Relaxed structures from a DFT study of Al(C2H5)3Cl adsorbed on Al-terminated Ni2Al3(10-11)

They can include metastable forms and reference structures, such as a clean host or a free molecule. Learned potentials proposed many of the starting structures, and made any amorphous part.

A slab (Al61C6ClH15Ni30), relaxed in rev-vdW-DF2 with the first 50 atoms held:
113
Lattice="11.7163 0 0 -5.5533 10.3166 0 0 0 27.5" pbc="T T F"
Al 5.361 1.13 6
Al 1.908 3.193 6
Al -1.546 5.256 6
Al 6.716 7.32 6
Al 3.262 9.383 6
Al 2.685 0.572 6.107
Al 8.154 1.882 6.054
Al -0.769 2.635 6.107
Al 4.7 3.946 6.054
Al 7.493 4.698 6.107
Al 1.246 6.009 6.054
Al 4.039 6.762 6.107
Al -2.208 8.072 6.054
Al 0.585 8.825 6.107
Al 6.055 10.136 6.054
Ni 9.837 0.777 7.418
Ni 6.383 2.841 7.418
Ni 2.929 4.904 7.418
Ni -0.524 6.967 7.418
Ni -3.978 9.031 7.418
Ni 7.162 0.221 7.528
Ni 3.708 2.284 7.528
Ni 0.254 4.348 7.528
Ni -3.2 6.411 7.528
Ni 5.063 8.474 7.528
Al 2.598 0.427 8.839
Al -0.856 2.49 8.839
Al 7.407 4.553 8.839
Al 3.953 6.617 8.839
Al 0.499 8.68 8.839
Al 5.391 1.179 8.892
Al 8.184 1.932 8.946
Al 1.937 3.243 8.892
Al 4.73 3.995 8.946
Al -1.517 5.306 8.892
Al 1.276 6.059 8.946
Al 6.746 7.369 8.892
Al -2.178 8.122 8.946
Al 3.292 9.433 8.892
Al 6.085 10.185 8.946
Ni 7.074 0.074 10.257
Ni 3.62 2.138 10.257
Ni 0.166 4.201 10.257
Ni -3.287 6.264 10.257
Ni 4.975 8.328 10.257
Ni 0.945 1.582 10.366
Ni 9.207 3.645 10.366
Ni 5.753 5.708 10.366
Ni 2.299 7.771 10.366
Ni -1.155 9.835 10.366
Al 8.103 1.802 11.646
Al -2.254 7.988 11.644
Al 6.003 10.051 11.637
Al 2.618 0.46 11.722
Al -0.84 2.517 11.717
Al 1.968 3.302 11.727
Al 4.638 3.847 11.694
Al 7.415 4.563 11.707
Al 1.191 5.915 11.682
Al 3.948 6.61 11.68
Al 0.506 8.694 11.707
Al 5.428 1.221 11.765
Al -1.498 5.353 11.772
Al 6.767 7.409 11.768
Al 3.316 9.47 11.778
Ni 0.831 1.384 13.183
Ni 9.106 3.455 13.198
Ni 5.662 5.534 13.185
Ni 2.188 7.606 13.195
Ni -1.271 9.658 13.194
Ni 9.875 0.874 13.283
Ni 6.39 2.963 13.316
Ni 2.992 4.998 13.292
Ni -0.434 7.04 13.311
Ni -3.92 9.105 13.268
Al 7.94 1.61 14.41
Al 1.949 3.156 14.373
Al 4.125 6.893 14.381
Al -2.348 7.783 14.416
Al 0.626 8.964 14.445
Al 5.88 9.843 14.408
Al 2.684 0.601 14.498
Al 5.245 1.194 14.45
Al -0.7 2.696 14.477
Al 7.577 4.782 14.451
Al -1.49 5.209 14.464
Al 6.739 7.296 14.469
Al 3.236 9.388 14.486
Al 1.174 5.813 14.58
Al 4.593 3.869 14.666
H 2.255 6.542 16.365
H 1.241 4.993 16.563
Cl 4.76 4.272 16.965
C 1.612 5.93 17.032
H -0.239 7.16 17.038
H 2.335 2.167 17.528
H 5.123 7.379 17.618
C 0.518 6.742 17.727
H 0.759 2.936 17.787
H 3.595 8.236 17.864
C 1.633 2.508 18.31
H 0.955 7.587 18.282
Al 2.967 5.166 18.368
C 4.431 7.747 18.395
H -0.026 6.119 18.456
H 1.275 1.606 18.835
H 4.963 8.542 18.946
C 2.292 3.529 19.25
C 3.946 6.608 19.303
H 3.127 3.05 19.793
H 4.804 6.17 19.845
H 1.573 3.828 20.036
H 3.287 7.016 20.093

A slab (Al61C6ClH15Ni30), relaxed in rev-vdW-DF2 with the first 50 atoms held:
113
Lattice="11.7163 0 0 -5.5533 10.3166 0 0 0 27.5" pbc="T T F"
Al 5.361 1.13 6
Al 1.908 3.193 6
Al -1.546 5.256 6
Al 6.716 7.32 6
Al 3.262 9.383 6
Al 2.685 0.572 6.107
Al 8.154 1.882 6.054
Al -0.769 2.635 6.107
Al 4.7 3.946 6.054
Al 7.493 4.698 6.107
Al 1.246 6.009 6.054
Al 4.039 6.762 6.107
Al -2.208 8.072 6.054
Al 0.585 8.825 6.107
Al 6.055 10.136 6.054
Ni 9.837 0.777 7.418
Ni 6.383 2.841 7.418
Ni 2.929 4.904 7.418
Ni -0.524 6.967 7.418
Ni -3.978 9.031 7.418
Ni 7.162 0.221 7.528
Ni 3.708 2.284 7.528
Ni 0.254 4.348 7.528
Ni -3.2 6.411 7.528
Ni 5.063 8.474 7.528
Al 2.598 0.427 8.839
Al -0.856 2.49 8.839
Al 7.407 4.553 8.839
Al 3.953 6.617 8.839
Al 0.499 8.68 8.839
Al 5.391 1.179 8.892
Al 8.184 1.932 8.946
Al 1.937 3.243 8.892
Al 4.73 3.995 8.946
Al -1.517 5.306 8.892
Al 1.276 6.059 8.946
Al 6.746 7.369 8.892
Al -2.178 8.122 8.946
Al 3.292 9.433 8.892
Al 6.085 10.185 8.946
Ni 7.074 0.074 10.257
Ni 3.62 2.138 10.257
Ni 0.166 4.201 10.257
Ni -3.287 6.264 10.257
Ni 4.975 8.328 10.257
Ni 0.945 1.582 10.366
Ni 9.207 3.645 10.366
Ni 5.753 5.708 10.366
Ni 2.299 7.771 10.366
Ni -1.155 9.835 10.366
Al 8.104 1.801 11.643
Al -2.252 7.989 11.646
Al 6.003 10.05 11.636
Al 2.616 0.456 11.717
Al -0.834 2.525 11.725
Al 1.975 3.302 11.719
Al 4.64 3.852 11.686
Al 7.415 4.563 11.706
Al 1.185 5.907 11.709
Al 3.947 6.606 11.675
Al 0.505 8.694 11.709
Al 5.425 1.221 11.77
Al -1.5 5.359 11.765
Al 6.766 7.409 11.773
Al 3.316 9.468 11.776
Ni 0.827 1.384 13.176
Ni 9.107 3.454 13.19
Ni 5.666 5.53 13.187
Ni 2.193 7.612 13.185
Ni -1.273 9.663 13.195
Ni 9.876 0.868 13.278
Ni 6.391 2.964 13.317
Ni 2.974 5.012 13.289
Ni -0.421 7.035 13.315
Ni -3.913 9.105 13.273
Al 7.951 1.617 14.409
Al 1.885 3.195 14.357
Al 7.596 4.79 14.447
Al -1.441 5.186 14.445
Al 4.133 6.896 14.368
Al -2.338 7.768 14.412
Al 0.622 8.954 14.448
Al 5.883 9.84 14.405
Al 2.69 0.636 14.483
Al 5.266 1.182 14.462
Al -0.727 2.66 14.502
Al 6.746 7.294 14.478
Al 3.232 9.389 14.48
Al 4.551 3.833 14.611
Al 1.23 5.919 14.715
H 2.555 6.439 16.728
H 1.631 4.815 16.822
C 1.576 5.921 16.773
Cl 4.726 4.301 17.05
H 0.414 7.635 17.415
H -0.451 6.09 17.52
H 2.418 2.07 17.696
H 0.827 2.848 17.653
C 0.529 6.569 17.675
H 4.856 7.627 17.664
H 3.25 8.326 17.922
C 1.617 2.481 18.332
Al 3.025 5.121 18.388
C 4.125 7.902 18.442
H 0.745 6.527 18.759
H 1.181 1.638 18.894
H 4.573 8.723 19.027
C 2.139 3.592 19.255
C 3.744 6.7 19.318
H 1.318 3.977 19.886
H 4.634 6.349 19.874
H 2.875 3.171 19.965
H 3.024 7.011 20.096

A slab (Al61C6ClH15Ni30), relaxed in rev-vdW-DF2 with the first 50 atoms held:
113
Lattice="11.7163 0 0 -5.5533 10.3166 0 0 0 27.5" pbc="T T F"
Al 5.361 1.13 6
Al 1.908 3.193 6
Al -1.546 5.256 6
Al 6.716 7.32 6
Al 3.262 9.383 6
Al 2.685 0.572 6.107
Al 8.154 1.882 6.054
Al -0.769 2.635 6.107
Al 4.7 3.946 6.054
Al 7.493 4.698 6.107
Al 1.246 6.009 6.054
Al 4.039 6.762 6.107
Al -2.208 8.072 6.054
Al 0.585 8.825 6.107
Al 6.055 10.136 6.054
Ni 9.837 0.777 7.418
Ni 6.383 2.841 7.418
Ni 2.929 4.904 7.418
Ni -0.524 6.967 7.418
Ni -3.978 9.031 7.418
Ni 7.162 0.221 7.528
Ni 3.708 2.284 7.528
Ni 0.254 4.348 7.528
Ni -3.2 6.411 7.528
Ni 5.063 8.474 7.528
Al 2.598 0.427 8.839
Al -0.856 2.49 8.839
Al 7.407 4.553 8.839
Al 3.953 6.617 8.839
Al 0.499 8.68 8.839
Al 5.391 1.179 8.892
Al 8.184 1.932 8.946
Al 1.937 3.243 8.892
Al 4.73 3.995 8.946
Al -1.517 5.306 8.892
Al 1.276 6.059 8.946
Al 6.746 7.369 8.892
Al -2.178 8.122 8.946
Al 3.292 9.433 8.892
Al 6.085 10.185 8.946
Ni 7.074 0.074 10.257
Ni 3.62 2.138 10.257
Ni 0.166 4.201 10.257
Ni -3.287 6.264 10.257
Ni 4.975 8.328 10.257
Ni 0.945 1.582 10.366
Ni 9.207 3.645 10.366
Ni 5.753 5.708 10.366
Ni 2.299 7.771 10.366
Ni -1.155 9.835 10.366
Al 4.654 3.862 11.645
Al 1.195 5.925 11.639
Al -2.259 7.991 11.645
Al 2.606 0.435 11.703
Al 8.1 1.789 11.679
Al -0.859 2.487 11.683
Al 7.413 4.567 11.706
Al 3.973 6.65 11.723
Al 0.515 8.706 11.718
Al 3.322 9.49 11.73
Al 5.993 10.037 11.692
Al 5.41 1.227 11.77
Al 1.959 3.283 11.767
Al -1.492 5.343 11.78
Al 6.782 7.411 11.764
Ni 0.852 1.409 13.181
Ni 9.097 3.481 13.195
Ni 5.636 5.531 13.197
Ni 2.187 7.577 13.183
Ni -1.257 9.644 13.196
Ni 9.901 0.869 13.29
Ni 6.472 2.915 13.309
Ni 2.987 4.979 13.27
Ni -0.485 7.062 13.285
Ni -3.968 9.15 13.31
Al 2.768 0.658 14.444
Al -0.689 2.758 14.394
Al 4.558 3.654 14.418
Al 7.535 4.836 14.445
Al 1.078 5.725 14.412
Al 6.605 7.381 14.449
Al -2.42 7.799 14.41
Al 3.301 9.35 14.382
Al 5.417 1.082 14.462
Al 1.926 3.172 14.469
Al -1.568 5.258 14.491
Al 4.041 6.796 14.499
Al 0.654 8.888 14.478
Al 8.084 1.693 14.566
Al 5.952 10.049 14.656
H 9.253 2.286 16.41
H 7.952 0.961 16.509
Cl -0.008 0.214 16.924
C 8.508 1.764 17.048
H 6.987 3.377 17.076
H 2.943 8.792 17.343
C 7.572 2.736 17.763
H 5.189 7.827 18.031
Al 9.676 0.559 18.232
C 3.387 9.037 18.331
H 6.844 2.194 18.386
H 8.137 3.406 18.427
H 0.347 2.642 18.657
C 4.354 7.918 18.745
H -1.173 3.54 18.751
H 3.863 6.931 18.801
H 2.521 9.059 19.022
C -0.511 2.858 19.312
C 10.479 1.567 19.731
H 4.8 8.112 19.734
H -0.126 3.426 20.174
H 11.171 0.914 20.292
H 9.671 1.812 20.447

A slab (Al61C6ClH15Ni30), relaxed in rev-vdW-DF2 with the first 50 atoms held:
113
Lattice="11.7163 0 0 -5.5533 10.3166 0 0 0 27.5" pbc="T T F"
Al 5.361 1.13 6
Al 1.908 3.193 6
Al -1.546 5.256 6
Al 6.716 7.32 6
Al 3.262 9.383 6
Al 2.685 0.572 6.107
Al 8.154 1.882 6.054
Al -0.769 2.635 6.107
Al 4.7 3.946 6.054
Al 7.493 4.698 6.107
Al 1.246 6.009 6.054
Al 4.039 6.762 6.107
Al -2.208 8.072 6.054
Al 0.585 8.825 6.107
Al 6.055 10.136 6.054
Ni 9.837 0.777 7.418
Ni 6.383 2.841 7.418
Ni 2.929 4.904 7.418
Ni -0.524 6.967 7.418
Ni -3.978 9.031 7.418
Ni 7.162 0.221 7.528
Ni 3.708 2.284 7.528
Ni 0.254 4.348 7.528
Ni -3.2 6.411 7.528
Ni 5.063 8.474 7.528
Al 2.598 0.427 8.839
Al -0.856 2.49 8.839
Al 7.407 4.553 8.839
Al 3.953 6.617 8.839
Al 0.499 8.68 8.839
Al 5.391 1.179 8.892
Al 8.184 1.932 8.946
Al 1.937 3.243 8.892
Al 4.73 3.995 8.946
Al -1.517 5.306 8.892
Al 1.276 6.059 8.946
Al 6.746 7.369 8.892
Al -2.178 8.122 8.946
Al 3.292 9.433 8.892
Al 6.085 10.185 8.946
Ni 7.074 0.074 10.257
Ni 3.62 2.138 10.257
Ni 0.166 4.201 10.257
Ni -3.287 6.264 10.257
Ni 4.975 8.328 10.257
Ni 0.945 1.582 10.366
Ni 9.207 3.645 10.366
Ni 5.753 5.708 10.366
Ni 2.299 7.771 10.366
Ni -1.155 9.835 10.366
Al 8.107 1.8 11.646
Al 4.651 3.86 11.637
Al 1.195 5.928 11.646
Al 2.595 0.419 11.68
Al -0.852 2.503 11.706
Al 7.422 4.579 11.717
Al 3.974 6.652 11.726
Al 6.782 7.421 11.735
Al -2.264 7.979 11.68
Al 0.508 8.693 11.707
Al 5.999 10.033 11.694
Al 5.412 1.218 11.777
Al 1.963 3.281 11.768
Al -1.484 5.345 11.772
Al 3.311 9.486 11.761
Ni 0.835 1.423 13.18
Ni 9.086 3.468 13.202
Ni 5.634 5.514 13.181
Ni 2.202 7.585 13.195
Ni -1.25 9.656 13.191
Ni 9.942 0.842 13.311
Ni 6.451 2.92 13.283
Ni 2.969 4.989 13.27
Ni -0.502 7.081 13.308
Ni -3.926 9.129 13.294
Al 2.759 0.709 14.379
Al 8.017 1.562 14.409
Al 4.526 3.649 14.407
Al 1.062 5.752 14.419
Al 6.651 7.342 14.388
Al 0.688 8.925 14.444
Al 3.378 9.31 14.443
Al 5.379 1.106 14.484
Al -0.736 2.745 14.451
Al 1.875 3.202 14.47
Al 7.513 4.795 14.477
Al -1.607 5.28 14.466
Al 4.063 6.768 14.509
Al -2.358 7.894 14.574
Al 6.042 10.018 14.661
H -2.011 9.126 16.243
H -3.212 7.761 16.645
Cl 0.093 0.006 16.956
C -2.411 8.433 17.017
H -0.792 6.923 17.168
H 3.734 1.304 17.46
H 1.563 2.611 17.613
C -1.302 7.696 17.77
H -0.528 8.402 18.112
Al -3.429 9.763 18.201
C 3.068 1.188 18.337
C 2.209 2.453 18.494
H 2.817 3.365 18.618
H 5.923 7.705 18.566
H -1.704 7.195 18.664
H 7.418 6.797 18.847
H 3.755 1.103 19.202
C 6.719 7.517 19.306
H 1.539 2.388 19.366
C -4.288 8.82 19.712
H 6.25 7.003 20.161
H -5.004 9.497 20.21
H -3.518 8.603 20.477

A slab (Al61C6ClH15Ni30), relaxed in rev-vdW-DF2 with the first 50 atoms held:
113
Lattice="11.7163 0 0 -5.5533 10.3166 0 0 0 27.5" pbc="T T F"
Al 5.361 1.13 6
Al 1.908 3.193 6
Al -1.546 5.256 6
Al 6.716 7.32 6
Al 3.262 9.383 6
Al 2.685 0.572 6.107
Al 8.154 1.882 6.054
Al -0.769 2.635 6.107
Al 4.7 3.946 6.054
Al 7.493 4.698 6.107
Al 1.246 6.009 6.054
Al 4.039 6.762 6.107
Al -2.208 8.072 6.054
Al 0.585 8.825 6.107
Al 6.055 10.136 6.054
Ni 9.837 0.777 7.418
Ni 6.383 2.841 7.418
Ni 2.929 4.904 7.418
Ni -0.524 6.967 7.418
Ni -3.978 9.031 7.418
Ni 7.162 0.221 7.528
Ni 3.708 2.284 7.528
Ni 0.254 4.348 7.528
Ni -3.2 6.411 7.528
Ni 5.063 8.474 7.528
Al 2.598 0.427 8.839
Al -0.856 2.49 8.839
Al 7.407 4.553 8.839
Al 3.953 6.617 8.839
Al 0.499 8.68 8.839
Al 5.391 1.179 8.892
Al 8.184 1.932 8.946
Al 1.937 3.243 8.892
Al 4.73 3.995 8.946
Al -1.517 5.306 8.892
Al 1.276 6.059 8.946
Al 6.746 7.369 8.892
Al -2.178 8.122 8.946
Al 3.292 9.433 8.892
Al 6.085 10.185 8.946
Ni 7.074 0.074 10.257
Ni 3.62 2.138 10.257
Ni 0.166 4.201 10.257
Ni -3.287 6.264 10.257
Ni 4.975 8.328 10.257
Ni 0.945 1.582 10.366
Ni 9.207 3.645 10.366
Ni 5.753 5.708 10.366
Ni 2.299 7.771 10.366
Ni -1.155 9.835 10.366
Al 8.109 1.799 11.636
Al 4.655 3.858 11.648
Al 1.187 5.936 11.642
Al 6.014 10.048 11.641
Al 2.619 0.455 11.737
Al -0.838 2.514 11.716
Al 1.963 3.304 11.732
Al 7.424 4.581 11.72
Al 3.969 6.64 11.706
Al -2.267 7.986 11.676
Al 0.496 8.697 11.708
Al 5.426 1.214 11.762
Al -1.489 5.351 11.753
Al 6.769 7.413 11.76
Al 3.316 9.473 11.772
Ni 0.844 1.394 13.201
Ni 9.091 3.446 13.204
Ni 2.977 5.005 13.249
Ni 5.639 5.513 13.21
Ni 2.198 7.593 13.192
Ni 9.89 0.855 13.27
Ni 6.429 2.926 13.266
Ni -0.491 7.059 13.281
Ni -3.91 9.093 13.28
Ni -1.294 9.654 13.258
Al 5.3 1.139 14.449
Al 7.962 1.572 14.403
Al 1.892 3.197 14.401
Al 4.517 3.671 14.435
Al -1.565 5.232 14.434
Al 1.079 5.752 14.412
Al 6.727 7.284 14.447
Al 0.654 8.928 14.431
Al 5.903 9.849 14.41
Al -0.728 2.692 14.471
Al 7.532 4.75 14.484
Al 4.088 6.83 14.463
Al 3.273 9.356 14.482
Al 2.643 0.589 14.592
Al -2.337 7.82 14.567
H -1.406 8.571 16.301
H -3.053 7.92 16.835
Cl 2.007 0.625 16.856
H -1.347 5.965 17.016
C -1.995 8.087 17.118
H 5.629 0.35 17.373
C -1.318 6.848 17.687
H 4.282 2.463 17.838
H -0.257 7.041 17.91
C 5.11 0.494 18.344
Al -2.1 9.717 18.333
C 4.926 1.999 18.604
H 5.882 2.55 18.604
H -1.802 6.54 18.628
H 6.543 9.144 18.828
H 5.807 0.073 19.094
H 7.4 7.641 19.201
H 4.446 2.187 19.578
C -4.553 8.645 19.591
C -3.278 9.45 19.898
H 2.005 0.115 20.327
H 6.527 8.501 20.479
H -2.7 8.942 20.692
